First-principles data

## strontium thallium germanide Sr3Tl2Ge (Cmcm)
r2SCAN+rVV10 results
flat-surface solar absorptance: 50 %
−ε′/ε″ (633 nm): 0.00
R at 633 nm: 49 %
visible light transmittance of a film 10 nm thick: 26 %
polarization-dependent reflectance difference (633 nm): 30 points

## magnesium platinum zinc germanide Mg7Pt8Zn2Ge8 (R3m)
r²SCAN results
flat-surface solar absorptance: 30 %
−ε′/ε″ (633 nm): 1.47
R at 633 nm: 73 %
visible light transmittance of a film 10 nm thick: 51 %
polarization-dependent reflectance difference (633 nm): 5 points
second-largest principal plasma energy ħω_p as a fraction of the largest: 1